Relaxed structures from a DFT study of the reaction Si3H8* → SiH3SiHSiH3* + H* on Si-terminated IrSi(011) (axes b < a < c) precovered with 8.9 Cl per nm²

They can include metastable forms and reference structures, such as a clean host or a free molecule. Learned potentials proposed many of the starting structures, and made any amorphous part.

A slab (Cl14Ir48Si48), relaxed in rev-vdW-DF2 with the first 48 atoms held:
110
Lattice="13.176 0 0 -5.5698 11.9409 0 0 0 27.5" pbc="T T F"
Si 6.923 2.416 6
Si -0.296 2.818 6
Si 2.237 5.401 6
Si 8.194 5.803 6
Si -2.449 8.386 6
Si 3.507 8.788 6
Si 6.04 11.371 6
Si -1.179 11.774 6
Ir 0.398 0.6 6.788
Ir 4.62 2.107 6.788
Ir 8.888 3.585 6.788
Ir -0.066 5.092 6.788
Ir 4.201 6.571 6.788
Ir 8.423 8.078 6.788
Ir -0.485 9.556 6.788
Ir 3.737 11.063 6.788
Ir 6.696 0.194 7.05
Ir 10.963 1.672 7.05
Ir 2.009 3.179 7.05
Ir 6.277 4.657 7.05
Ir -2.677 6.164 7.05
Ir 1.59 7.643 7.05
Ir 5.812 9.15 7.05
Ir -3.096 10.628 7.05
Si 2.703 0.961 7.837
Si 8.66 1.364 7.837
Si 11.193 3.947 7.837
Si 3.973 4.349 7.837
Si 6.506 6.932 7.837
Si -0.713 7.334 7.837
Si 1.82 9.917 7.837
Si 7.777 10.319 7.837
Si 12.434 0.724 8.916
Si 5.215 1.126 8.916
Si 7.747 3.709 8.916
Si 0.528 4.111 8.916
Si 3.061 6.694 8.916
Si 9.018 7.096 8.916
Si -1.625 9.68 8.916
Si 4.331 10.082 8.916
Ir 10.131 0.415 9.704
Ir 1.222 1.894 9.704
Ir 5.444 3.401 9.704
Ir 9.712 4.879 9.704
Ir 0.758 6.386 9.704
Ir 5.025 7.864 9.704
Ir -3.929 9.371 9.704
Ir 0.339 10.849 9.704
Ir 3.303 0.002 9.944
Ir 7.528 1.523 9.897
Ir 6.64 10.469 9.892
Ir -1.376 2.991 9.971
Ir 2.853 4.516 10.015
Ir 7.128 5.967 9.971
Ir -1.837 7.495 10.002
Ir 2.434 8.951 9.955
Si 7.3 8.263 10.735
Si 0.166 8.644 10.74
Si 2.597 11.262 10.73
Si 3.497 2.292 10.759
Si 9.501 2.648 10.779
Si -1.191 5.277 10.779
Si 4.864 5.648 10.767
Si -4.57 11.615 10.752
Si 0.136 2.103 11.826
Si 8.623 5.062 11.835
Si 1.373 5.499 11.841
Si -3.332 8.457 11.831
Si 6.091 2.525 11.874
Si 3.931 8.077 11.869
Si -0.745 11.089 11.858
Si 5.189 11.445 11.864
Ir 6.813 0.306 12.522
Ir 5.922 9.233 12.485
Ir -3.05 10.751 12.519
Ir 11.028 1.783 12.584
Ir 2.066 3.279 12.629
Ir 6.336 4.803 12.635
Ir -2.633 6.248 12.621
Ir 1.623 7.789 12.594
Ir -1.039 8.8 12.745
Ir 3.276 10.299 12.723
Ir 4.173 1.364 12.757
Ir -0.534 4.37 12.845
Ir 3.666 5.814 12.781
Ir 7.952 7.354 12.835
Ir 7.518 11.809 12.835
Ir 8.411 2.848 12.863
Si 1.927 0.952 13.636
Si 5.655 7.042 13.643
Si 0.976 10.016 13.582
Si 8.942 0.598 13.671
Si 4.314 3.612 13.67
Si 10.412 3.931 13.708
Si -0.405 6.653 13.68
Si 7.989 9.618 13.712
Cl -2.257 9.76 14.646
Cl 11.842 0.815 14.713
Cl 0.85 3.629 14.737
Cl 7.174 3.828 14.749
Cl 9.294 6.6 14.724
Cl 2.482 6.84 14.696
Cl 0.935 10.067 15.643
Cl 8.852 0.585 15.736
Cl 2.134 0.819 15.689
Cl 4.19 3.641 15.736
Cl -0.527 6.716 15.743
Cl 5.592 7.113 15.706
Cl 10.502 3.823 15.772
Cl 7.911 9.669 15.775
